DFT results

crystal & system & method & remark & result \\
\hline
dissociation step *RuCl(CO) → *RuCl + *CO on the (0001) facet of Ru & - & r²SCAN+rVV10//rev-vdW-DF2 & the same calculation in rev-vdW-DF2 missed its lab check & forward barrier E$_a$,fwd, referenced to the adsorbed reactant 0.46 eV \\
surface reaction SiHF_ads → SiH_ads + F_ads on single-crystal Mo(110) & - & optB88-vdW//rev-vdW-DF2 & the same calculation in rev-vdW-DF2 missed its lab check & forward barrier E$_a$,fwd, referenced to the adsorbed reactant 0.87 eV \\
reaction Rh(C2H4)2(acac)* → Rh(C2H4)(acac)* + C2H4* on Rh(111) & acac: acetylacetonate & rev-vdW-DF2 & this method missed its lab check; it probably has a faster way to split; DFT didn't follow the whole path & forward barrier E$_a$,fwd, referenced to the adsorbed reactant 0.38 eV; E$_{TS}$ relative to the gas-phase reactant -2.08 eV \\